Simulation summary

1. Pca2₁ HfO2 with 6.25% Dy on cation sites, compensated by vacancies on 1.56% of O sites, cell and ions relaxed to zero stress, single Hf30Dy2O63 SQS cell: r2SCAN+rVV10 effective coordination number of Dy 6.4, mean bond length of Dy 2.267 Å, effective coordination number of Hf 6.7, mean bond length of Hf 2.129 Å, effective coordination number of O 3.4, mean bond length of O 2.133 Å
2. TiF4 on an initially clean (010) face of NiSi, orthorhombic Pnma cell, shortest axis b, molecular adsorbate, areal density 0.89 nm⁻²: r2SCAN+rVV10 (remark: partly dissociated, with a bond stretched by over 18%; the thin slab distorts; the surface is metastable, as it has a lower form) deformation energy of the surface 0.18 eV, deformation energy of the adsorbate 4.21 eV, interaction energy of the deformed adsorbate and surface -6.19 eV, nonlocal dispersion term of the adsorption energy -0.36 eV, zero-point energy change on adsorption 0.01 eV, highest harmonic wavenumber of the adsorbate 746 cm-1
3. gas-phase reaction SnH2 → Sn + H2: CCSD(T)//PBE0-D3(BJ) (remark: not checked against measurements; spin-orbit coupling is treated only roughly) reaction enthalpy at 298 K 53.5 kJ/mol
4. Rh (elemental rhodium) (Fm-3m, cubic), hydrogen interstitial migration: DFT (r2SCAN) (remark: this method missed its lab check on activation energies) migration barrier for diffusion in three dimensions (without zero-point energy) 0.38 eV, migration barrier for diffusion in three dimensions (with zero-point energy) 0.45 eV
5. a 6-layer stack of MoS2 in AbA BcB AbA BcB AbA BcB stacking, sites lettered from the bottom, anions in capitals: r2SCAN+rVV10 spacing between the facing atomic planes of layers 1 and 2 (from the bottom) 3.104 Å, spacing between the facing atomic planes of layers 2 and 3 (from the bottom) 3.094 Å, spacing between the facing atomic planes of layers 3 and 4 (from the bottom) 3.092 Å, spacing between the facing atomic planes of layers 4 and 5 (from the bottom) 3.095 Å, spacing between the facing atomic planes of layers 5 and 6 (from the bottom) 3.106 Å
6. hydrogenated a-SiC containing 42 atom % H (Si40C44H60 supercell), reaction Si-H + H2O → Si-OH + H2 of one molecule with one Si-H bond, at one 1.49 Å bond picked for a low transition state, with the attacked Si bonded to H at 1.49, C at 1.85, C at 1.93 and C at 1.97 Å, and the leaving H to 1 Si, before the molecule comes: r2SCAN+rVV10 (remark: the glass is a bond-switching model) Bader charge of the attacked Si 2.66 e, Bader charge of the leaving H -0.67 e
7. amorphous form of Ga2O3, 108 O atoms, defect-free, melt-quenched sample 3: LAK on r2SCAN geometries (remark: such values missed their lab check; a learned potential made the glass) mean size of the quadrupole coupling C_Q of ¹⁷O (over all) 4.75 MHz, mean size of the quadrupole coupling C_Q of ¹⁷O (over the 96 bonded to 3 metals) 4.93 MHz, mean size of the quadrupole coupling C_Q of ¹⁷O (over the 11 bonded to 4 metals) 3.11 MHz
8. reaction of the silicon oxynitride model cluster Si(OSiH3)2(NH2)-OSiH3 with aqueous F⁻ to break the Si–O bond, extra explicit waters: 3, etchant: 1 M, mechanism: associative: LC-ωPBE-D3(BJ)/SMD//B3LYP-D4 (remark: this method missed its lab check; the change with temperature is unreliable) log10 of the Eyring rate per bond in s⁻¹ (80 °C, 1 mol/L of etchant) -1.1
9. gaseous Zr(NMe2)3(NEt2): PBE0-D3(BJ) dipole moment 0.30 D, HOMO energy -5.62 eV, calculated HOMO-LUMO gap 5.35 eV, zero-point energy 1001.7 kJ/mol, standard entropy at 298 K 673 J/(mol K), harmonic wavenumber of the strongest infrared band 2957 cm-1
10. gas-phase ion-pair dissociation e⁻ + CHF=CF → C2F2⁺ + H⁻ + e⁻, parent molecule: 1,2-difluorovinyl radical: r2SCAN-D4//ωB97X-D3(BJ) (remark: not checked against measurements) thermochemical threshold energy at 0 K 12.98 eV
11. Si-C bond oxidation by H2SO5(aq) (low-k organosilicate, cluster model SiF3-CH3), multi-step oxidation pathway, 3 extra explicit waters, 1 mol L⁻¹ pre-associated etchant: LC-ωPBE-D3(BJ)/SMD//B3LYP-D4 (remark: this method missed its lab check; in ωB97M-V/SMD it lies below a neighboring minimum, so is no barrier from that side) Gibbs energy of the first transition state relative to the separated reactants (Si-O forms and H transfer, 25 °C) 69.3 kJ/mol
12. a free-standing (100) film of 6 cation layers cut from θ (C2/m) Al2O3, indexed on a 11.8 × 2.9 × 5.6 Å cell, at +2% biaxial strain, bare: PBEsol on r2SCAN+rVV10 geometries (remark: not checked against measurements) surface energy (mean of both faces, relative to the equally strained crystal) 0.81 J/m2, energy relative to the bulk α (corundum, R-3c) phase without strain 246.1 meV per cation, energy of the equally strained crystal that it was cut from relative to the bulk α (corundum, R-3c) phase without strain 102.4 meV per cation, magnitude of the difference between its faces' vacuum levels 0.00 eV
13. gas-phase reaction SiH2(NEt2)2 → SiH(NEt2) + HNEt2: transition-state theory on ωB97M(2)//PBE0-D3(BJ) (remark: not checked against measurements) log10 of the high-pressure rate constant in s⁻¹ (200 °C) -18.5, log10 of the high-pressure rate constant in s⁻¹ (300 °C) -13.0, log10 of the high-pressure rate constant in s⁻¹ (400 °C) -9.1
14. aqueous-phase Al–O bond scission by HF + H3O⁺ in the Al2O3 model cluster AlF2(H2O)-OAl(OH)2(H2O), explicit solvation by 3 extra waters, 1 molar etchant in preassociated form, bond from metal to entering group formed first: PBE0-D3(BJ)/SMD//B3LYP-D4 (remark: this method missed its lab check; includes the metal's uptake of water; the metal may hold too few waters; forms with a further bridge, which can be much lower, were left out) Gibbs energy of the reactant complex relative to the separated reactants (25 °C) -42.4 kJ/mol, Gibbs energy of the first transition state relative to the separated reactants (Al-F forms, 25 °C) -6.9 kJ/mol, Gibbs energy of the intermediate relative to the separated reactants (with the bond whole and a new group other than water on the metal, 25 °C) -65.7 kJ/mol, Gibbs energy of the second transition state relative to the separated reactants (Al-O breaks, 25 °C) -27.5 kJ/mol, Gibbs energy of the product complex relative to the separated reactants (25 °C) -48.2 kJ/mol
15. B-for-Si substitution at the Si-terminated CoSi2(111)/N-terminated TaN(0001) (WC-type) CSL interface, one solute per 0.86 nm² of interface, lattice-matched at 7:12 surface cells with a 10.9° twist, mismatch strain of -2.2% and -2.2% taken up by TaN: RPBE (remark: the same calculation in r2SCAN missed its lab check; an idealized interface, with no sites tried inside the TaN; a lower structure may exist; the clean interface may be only metastable; the conductor would break within itself first; the fracture surfaces are metastable) Rice-Wang change in the work of separation per solute atom (negative if embrittling) (solute on the CoSi2 fracture surface) 0.41 eV
16. chlorine interstitial defect in a-In-Zn-O, In/Zn = 1/2, charge -1, as a chloride ion, with Cl bonded to Zn at 2.47 Å, Zn at 2.50 Å, Zn at 2.61 Å, In at 2.65 Å: DFT (r2SCAN) (remark: a learned potential made the glass) highest harmonic wavenumber of the defect's atoms, with the host held 250 cm-1, Bader charge of that Cl -0.66 e
17. bare (0001)-oriented ruthenium surface, ordered monolayer of the thiol C11H24OS (R-SH → RS* + ½ H2, R = 11-hydroxyundecyl), packing density 4.54 molecules/nm², 2 per supercell: rev-vdW-DF2 (remark: this kind of calculation missed its lab check; such changes were mostly too negative) change in work function on coating -2.19 eV
18. HfSiO4 (I41/amd), Al on Si's site, charge -1, D2d symmetry, local vibrational mode: the only one, 2-fold degenerate, in a phonon gap: DFT (r2SCAN) share of the mode's kinetic energy (on the defect's Al) 0.19, share of the mode's kinetic energy (on an O 1.73 Å from the defect's Al, the highest in share of 4 such) 0.16, share of the mode's kinetic energy (on an O 1.73 Å from the defect's Al, the 2nd highest in share of 4 such) 0.16, share of the mode's kinetic energy (on an O 1.73 Å from the defect's Al, the 3rd highest in share of 4 such) 0.16, share of the mode's kinetic energy (on an O 1.73 Å from the defect's Al, the 4th highest in share of 4 such) 0.16
19. NH3 adsorbed on the Mo(321) surface: detailed balance with unit sticking on rev-vdW-DF2 (remark: this method missed its lab check on binding energies) log10 of the desorption rate constant in s⁻¹ (200 °C) 3.4, log10 of the desorption rate constant in s⁻¹ (300 °C) 5.4, log10 of the desorption rate constant in s⁻¹ (400 °C) 6.7
20. amorphous form of InGaZnO4, O atom (bonded to 2 Ga and 1 Zn; 3.77 Å from the defect) at interstitial H (charge +1; as a hydroxyl; nearest metals In at 2.6 Å, In at 2.7 Å, Ga at 3.0 Å, Ga at 3.0 Å and Zn at 3.4 Å): HSE06 on r2SCAN geometries (remark: such values missed their lab check; a learned potential made the glass) quadrupole coupling C_Q of ¹⁷O 4.59 MHz
21. gas-phase dissociative electron attachment e⁻ + Hf(NMe2)2(OiPr) → Hf(NMe2)(OiPr) + NMe2⁻: B2GP-PLYP-D3(BJ)//ωB97X-D3(BJ) (remark: not checked against measurements) thermochemical threshold energy at 0 K 3.29 eV
22. NH2-covered SiO2(101) in the α-cristobalite phase with an areal density of 4.9 NH2/nm², reaction BuSH → SBu* + H* (by S-H scission, opening one of the surface's Si-O bonds; BuSH = butanethiol), lateral cell area 1.63 nm², under 10 Pa of gas: transition-state theory on r2SCAN+rVV10 (remark: this method missed its lab check on sticking probabilities; the slab has a lower form; the surface is metastable, as it has a lower form; with estimated vibrations) log10 of the prefactor of the reaction from the adsorbed state in s⁻¹ (250 °C) 10.8, log10 of the rate constant of the reaction from the adsorbed state in s⁻¹ (250 °C) -8.1
23. W in place of Ti at the 180° domain wall on (100) in tetragonal BaTiO3, with a and b clamped to SrTiO3, charge +2, defect at (0.5, 0.5, 0.5) of the non-polar parent's cell, one defect per 65 Å² of wall, wall moving held flat: r2SCAN on r2SCAN+rVV10 geometries (remark: not checked against measurements) barrier for the same area of wall without the defect 0.312 eV
24. the gas-phase dissociative ionization e⁻ + POI → PO + I⁺ + 2 e⁻: PBE0-D3(BJ)//ωB97X-D3(BJ) (remark: not checked against measurements) thermochemical threshold energy at 0 K 12.80 eV
25. Al(CH3CH(CH2)CH3)Cp adsorbed on Al-terminated γ-TiAl(110): r2SCAN+rVV10//rev-vdW-DF2 (remark: the same calculation in rev-vdW-DF2 missed its lab check; the slab's lower magnetic state isn't used) formation energy (against Al(s), CH4(g) and H2(g)) 8.07 eV
26. anatase TiO2 with 2 Al for Ti and 2 Cl for O in 8 formula units, lowest arrangement found, stress-free, space group P-1, the ideal anatase cell's axes a ≤ b: DFT (LDA) (remark: the same calculation in r2SCAN+rVV10 missed its lab check) soft-mode frequency along a 282 cm-1, soft-mode frequency along b 183 cm-1, soft-mode frequency along c 178 cm-1, soft-mode share of the ionic permittivity along a 0.39, soft-mode share of the ionic permittivity along b 0.22, soft-mode share of the ionic permittivity along c 0.12
27. diamond cubic elemental silicon, defect pair of a carbon interstitial defect and boron at a substitutional site (C_i–B_Si), charge 0, spin 1/2, about C2v symmetry, nucleus: Si with 4 Si at 2.34 to 2.36 Å, 4.55 Å from the atom with the most spin, mean of 4 alike: r2SCAN on HSE06 geometries net spin on the atom (in its Voronoi cell) 0.011 electrons
28. pristine monoclinic HfO2(-111), surface O atom (bonded to 3 Hf, and to Hf of the adsorbate; 0.5 Å below the adsorbate-free surface's top heavy atom; one of 2 alike) beside the adsorbed product of the step Hf(NEtMe)4 → Hf(NEtMe)3* + NEtMe*, adsorbate coverage of 0.76 per nm²: r2SCAN ΔSCF on r2SCAN+rVV10 geometries (remark: its lab check passed, but had no case like this; the product may have lower forms) core-level O 1s binding energy (from the vacuum level of the adsorbate-free surface, calibrated to one measured line) 535.50 eV, core-level O 1s binding-energy shift (relative to the substrate's own line) 0.01 eV, initial-state part of the O 1s shift (relative to the substrate's own line) 0.12 eV, final-state (screening) part of the O 1s shift (relative to the substrate's own line) -0.11 eV
29. gaseous Mo(CO)3, name: tricarbonylmolybdenum: ωB97M-V//ωB97X-D3(BJ) (remark: unsure, as CCSD(T) disagrees) adiabatic ionization energy 7.71 eV
30. complexation reaction [Cu(H2O)4]⁺ + SO3²⁻ → [Cu(SO3)(H2O)2]⁻ + 2 H2O in water, ligand, in any protonation state: sulfite: r2SCAN-D4/SMD//B3LYP-D4 with 12 explicit outer waters (remark: the same calculation in ωB97M-V/SMD missed its lab check; the method's mean absolute error on like measurements is 1.9 log units) log10 of the binding constant at 25 °C 8.8
31. gaseous Si(CH2tBu)F3⁻, doublet, anion of: trifluoro(neopentyl)silane: ωB97X-D3(BJ) (remark: the ion is at best metastable) largest F-Si-F angle 163 degrees
32. F at the Σ5 (310)[001] symmetric tilt grain boundary in fcc Cu, substituting for Cu, 4.95 solute atoms per nm²: PBEsol + Landauer transport (remark: the same calculation in r2SCAN missed its lab check on pure metals' clean boundaries; the solute changed the boundary's structure) specific resistance added to the clean boundary's 0.54 fΩ m², specific resistance 0.692 fΩ m², mean electron reflection probability 44.2 %, Landauer conductance per area 0.6396 ×10¹⁵ S/m²